First-principles data

DFT-PBE run on K2Sn2S5 (C2/c) finished: calculated band gap = 1.4 eV [measured: band gap 2.36 eV (monoclinic)]